Calculated properties

crystal & symmetry & case & functional & remark & a_iso(¹⁷O) [MHz] & A_dip(¹⁷O) (A∥ = A_iso + 2A_dip) [MHz] & ¹⁷O quadrupole coupling constant [MHz] & Voronoi spin population of the atom [electrons] \\
\hline
InGaZnO4 & P2/m & Si on Ga's site next to interstitial O, Ga and Zn ordered in rows, charge 0, spin 1/2, about C1 symmetry, nucleus: O with 1 Si at 1.70 Å and 1 Ga at 1.83 Å, 2.02 Å from the atom with the most spin & DD-PBE0 on HSE06 geometries & this charge is never the stable one & -70.5 & -71.6 & 7.30 & 0.421 \\